Computed values

According to r²SCAN, a vanadium atom occupying an Os lattice site in K2OsBr6 (I4/m, #87) (1 in 4) has a density of states N(E) averaged over approximately EF ± 0.4 eV of 0.343 states/eV per atom, a spin polarization near the Fermi level of -58.93 %, a net μ_spin per cell of 8.851 Bohr magnetons and a highest spin magnetic moment among all atomic sites of 1.865 Bohr magnetons.
According to HISS, the (11-20) surface plane of RhAl3 (P63/mmc, #194) (10.6 Å film) has a work function of 4.68 eV.
At the r²SCAN level, the (001) surface of Nb2WMo6 (C2/m) (9.8 Å film) shows a mean nearest-neighbour distance of 2.591 angstrom, a geometric slab thickness excluding atomic radii of 8.796 angstrom and a minimum nearest-neighbour distance of 2.496 angstrom.
According to r²SCAN, CaYTeSe (R3m) has a unit-cell parameter a of 4.238 angstrom and a c lattice constant of 21.29 angstrom.
According to HSE06, the (11-20) surface plane of Ga3Al2P3Sb2 (R3m, #160) (4.0 Å film) has a calculated energy band gap of 2.41 eV.
At the PBEsol level, a thin (001)-oriented layer of Pt2NiCu3 (about 11 Å thick (on the ordered crystal's own axes), with Fe for the outermost Cu) shows a highest spin magnetic moment among all atomic sites of 3.184 Bohr magnetons.
At the PBEsol level, Ta3Pt (Pm-3n) shows an average volume per atom of 17.0 Å³ per atom.
At the r²SCAN level, Sr2LaFe3O9 (P-3m1, #164) shows a unit-cell parameter a of 5.444 angstrom and a c lattice constant of 6.662 angstrom.
At the r²SCAN level, hexagonal Pd2Si shows a B0 of 193 GPa.
At the r²SCAN level, the (1 0 0) surface plane of BaAg2SiS2Te2 (C2, #5) (17.8 Å film) (remark: doubtful: the cells may differ in a second way, such as a distortion that only some of them made, so their differences needn't come from the stated change) shows a VBM depth below vacuum of 5.29 eV.
At the HSE06 level, K2BeGeTe4 (I-4) shows a unit-cell parameter a of 7.720 angstrom and a c lattice constant of 9.139 angstrom.
According to r²SCAN, the (11-20) surface plane of EuPdP (P63/mmc, #194) (8.2 Å film) has a surface energy γ of 1.29 J/m2.
According to PBEsol, Ca6Cu6As3PSb2 (P-6, #174) has an average volume per atom of 18.9 Å³ per atom.
According to PBEsol, the (11-20) surface plane of IrCo2Pt (R-3m, #166) (6.6 Å film) has a density of states N(E) averaged over approximately EF ± 0.2 eV of 1.409 states/eV per atom, a spin polarization near the Fermi level of -28.46 % and a highest spin magnetic moment among all atomic sites of 1.910 Bohr magnetons.
At the B3LYP level, a neutral missing Zn atom (site 1 of 2) in MgZn3Si2O8 (C2, #5) (28-atom cell) shows a calculated maximum gap around the Fermi energy of 4.297 eV, a calculated HOMO-LUMO gap of 0.000 eV, a net μ_spin per cell of 2 Bohr magnetons and a highest spin magnetic moment among all atomic sites of 0.302 Bohr magnetons.
At the r²SCAN level, Sr2RuGa (R3m, #160) shows a density of states N(E) averaged over approximately EF ± 0.4 eV of 0.657 states/eV per atom.
According to PET-MAD-S 1.6 (machine-learned potential), the (0 0 1) surface plane of YPdGa (Pnma, #62) (3.8 Å film) has a surface energy γ of 1.37 J/m2.
At the AM05 level, a H atom occupying a Si lattice site in 2H-SiC (P63mc, #186) (1 in 24) shows a net μ_spin per cell of 1 Bohr magnetons and a highest spin magnetic moment among all atomic sites of 0.416 Bohr magnetons.
At the PBEsol level, the (11-20) surface plane of HfTe (P-6m2, #187) (9.2 Å film) shows a density of states N(E) averaged over approximately EF ± 0.2 eV of 0.588 states/eV per atom.
According to SCAN, a neutral missing H atom in AgHS (C2/m, #12) (24-atom cell, from the pure elements) (remark: doubtful: it includes the strain energy of another functional's geometry) has an E_form of 0.97 eV.
According to r²SCAN, the (0 0 1) surface plane of Hf2CrN3 (I4/mmm, #139) (6.6 Å film) has a mean nearest-neighbour distance of 2.112 angstrom, a geometric slab thickness excluding atomic radii of 4.382 angstrom and a minimum nearest-neighbour distance of 2.033 angstrom.
According to r2SCAN+rVV10, Zn substituting for Fe in ScCoFeGe2 (I-4m2) (1 in 5) has a density of states N(E) averaged over approximately EF ± 0.4 eV of 0.645 states/eV per atom.
According to PBEsol, neutral N at an interstitial site in YNb3Fe8 (P3m1, #156) (36-atom cell) has a density of states N(E) averaged over approximately EF ± 0.4 eV of 1.232 states/eV per atom, a spin polarization near the Fermi level of -9.99 %, a net μ_spin per cell of 19.56 Bohr magnetons and a highest spin magnetic moment among all atomic sites of 1.489 Bohr magnetons.
According to HSE06, the (11-20) surface plane of Hf2VCN2 (P3m1, #156) (6.3 Å film) has a calculated energy band gap of 0.00 eV.